Computed values

Crystal; Symmetry; Theory; Magnetization M [Bohr magnetons per atom]
Mg3Sr3Te2O12; Ia-3d; r2SCAN+rVV10; 0.00